Calculated properties

cleavage of the Si–N bond of the silicon nitride cluster model Si(OH)3-NHSi(NH2)3 by HF in aqueous solution, 3 further explicit waters, etchant at 1 mol/L, associative path | LC-ωPBE-D3(BJ)/SMD//B3LYP-D4 (remark: this method missed its lab check; ωB97M-V's Si-N barriers are far below those from measured etch rates) | maximum Gibbs energy rise from the reactants or any minimum to a later transition state at 25 °C 52.9 kJ/mol | log10 of the Eyring rate constant per bond (s⁻¹) at 25 °C and 1 M etchant 3.5
the aqueous cleavage of the Si-O bond of Si(OH)2F-OSiH3 (a cluster model of SiO2) by F⁻, 6 further explicit waters, etchant at 1 mol/L, associative path | ωB97M-V/C-PCM//B3LYP-D4 (remark: this method missed its lab check) | maximum Gibbs energy rise from the reactants or any minimum to a later transition state at 25 °C 59.4 kJ/mol | log10 of the Eyring rate constant per bond (s⁻¹) at 25 °C and 1 M etchant 2.4
aqueous-phase Si-H oxidation of SiH3-H by H2O2 with HCl, 3 further explicit waters, etchant at 1 mol/L, its parts already together, one-step oxidation | ωB97M-V/C-PCM//B3LYP-D4 (remark: this method missed its lab check; another saddle is lower in this method) | maximum Gibbs energy rise from the reactants or any minimum to a later transition state at 25 °C 151.6 kJ/mol | log10(k_Eyring/s⁻¹) per bond at 25 °C with 1 mol/L pre-associated etchant -13.8
In(OH)2(H2O)–PH2 + H3O⁺(aq) (In–P acid hydrolysis, InP cluster model), no further explicit waters, etchant at 1 mol/L, hydrolysis | r2SCAN-D4/SMD//B3LYP-D4 (remark: this method missed its lab check; the metal has fewer neighbors than in many solids, so may react far more easily than its film; the metal may hold too few waters; with so few waters the barrier may be far off; ωB97M-V's barriers on metals are below measured ones) | maximum Gibbs energy rise from the reactants or any minimum to a later transition state at 25 °C 97.7 kJ/mol | log10 of the Eyring rate constant per bond (s⁻¹) at 25 °C and 1 M etchant -4.3